G0W0@ωB97X-D3(BJ)//ωB97X-D3(BJ) predicts that gaseous ZnH(OiPr) (name: hydrido(isopropoxo)zinc) (remark: not checked against measurements) has an ionization energy of occupied level 2, counted from the highest, degenerate levels grouped of 10.1 eV, an ionization energy of occupied level 3, counted from the highest, degenerate levels grouped of 12.0 eV, an ionization energy of occupied level 4, counted from the highest, degenerate levels grouped of 12.7 eV, an ionization energy of occupied level 5, counted from the highest, degenerate levels grouped of 13.5 eV, an ionization energy of occupied level 6, counted from the highest, degenerate levels grouped of 13.9 eV and an ionization energy of occupied level 7, counted from the highest, degenerate levels grouped of 14.7 eV.
r²SCAN on HSE06 geometries predicts that Al on La's site next to Y on La's site in hexagonal La2O3 in P-3m1 (charge -1, spin 1/2, about Cs symmetry, nucleus: La with 7 O at 2.34 to 2.74 Å, 6.64 Å from the atom with the most spin, mean of 2 alike) (remark: the isotropic part lacks core polarization) has an isotropic HFCC for lanthanum-139 of 13.8 MHz and a ¹³⁹La dipolar hyperfine term A_dip (A∥ = A_iso + 2A_dip) of -0.26 MHz.
rev-vdW-DF2 gives an ordered monolayer of the phosphonic acid C10H6F17O3P (R-PO(OH)2 → RPO3* + H2, R = 1H,1H,2H,2H-perfluorodecyl) on bare Pt(111) surface (2.5 molecules per nm², 1 per cell) (remark: this kind of calculation missed its lab check) a SAM thickness (uncoated surface's top atom to molecules' top atom, H atoms excluded) of 12.4 angstrom.
r²SCAN+rVV10 gives an O atom (in C8H19O3Ti; bonded to H and Ti, and to Ti of the surface; donating an H bond to O) of the adsorbed product of the step O-Ti(OtBu)3* + H2O → O-Ti(OH)(OtBu)2* + tBuOH (earlier: Ti(OtBu)4 binds at O-H and loses OtBu as tBuOH) on hydroxylated anatase TiO₂ (001) facet with 4.7 singly coordinated OH groups per nm² (coverage 0.78 per nm²) (remark: the real surface's full reconstruction is left out; the product may have lower forms) an O-H bond distance of 0.97 angstrom, an O-Ti bond distance of 2.12 angstrom, an adsorbate–substrate bond distance d(O–Ti) of 2.01 angstrom, a H···O hydrogen-bond length (as donor) of 2.20 angstrom and a height above the topmost non-hydrogen atom of the adsorbate-free surface of -1.1 angstrom.